Computed values

O vacancy with 2 N in place of 2 O beside it near the interface of amorphous Al2O3 on β-Ga2O3(-201), 1.1 Å deep in a-Al2O3, measured from interface 1
functional: TASK
remark: one site in one model; involves a charge at which two N have bonded as N2 or its anion; the defect moves or rebonds away from this site; includes a wider rearrangement of the stack; the same calculation in HSE06 missed its lab check
(+2/0) CTL referenced to the VBM of β-Ga2O3: 2.35 eV